Computed values

Compound	Space group	Method	Volume [Å³/atom]
TiTa5Ni2	P-4m2	vdW-DF3-opt1	15.7
La-Ag compound LaAg₄	Cmcm	SOGGA	21.6
ordered Cd₀.₇₅Zn₀.₂₅Se₀.₇₅Te₀.₂₅	Cm	Stillinger-Weber (force field)	27.8
Ag-Cu compound Ag₄Cu	P4/mmm	EAM (force field)	16.0
Pt-Ni-Al compound Pt₂Ni₃Al₅	P4/mmm	PET-OMAD-S (machine-learned potential)	12.8
calcium gold phosphide (Ca₂AuP)	Cm	HSE06	27.6
W-Mo-Ru compound WMo₂Ru₃	P6̄m2	PBEsol	14.4
BeZnGe₂As₄	C2	PBEsol	21.0
V-Cr-Os compound V₆CrOs₅	Immm	r2SCAN	13.3
magnesium aluminum gallium oxide (MgAlGaO₄)	Imma	SevenNet-l3i5 (machine-learned potential)	10.3
Cu₄P₄As₇N	P1	r2SCAN	18.5
DyAgTe2	P-421m	r2SCAN	30.2
lutetium bismuth oxide (LuBiO₂)	R3̄m	vdW-DF-cx	17.6
Mg-Au-Sn compound Mg₄Au₂Sn	R3̄m	r2SCAN	20.9
titanium tantalum germanide (TiTa₂Ge₂)	P4/mbm	r2SCAN	16.2
Al4Se3STe2	Cm	MS0	28.6